{"formula": "zirconium vanadium chromium arsenide (Zr4V3CrAs4)", "sg": "Pmmm, no. 47", "xc": "r2SCAN meta-GGA", "largest local moment [Bohr magnetons]": 2.70, "volume magnetization μ_0M [T]": 0.06, "Fermi-level spin polarization magnitude [%]": 3}
{"formula": "manganese vanadium sulfide (Mn2VS4)", "sg": "P-1, no. 2", "xc": "r2SCAN+rVV10", "ΔH_f [eV atom⁻¹]": -1.1}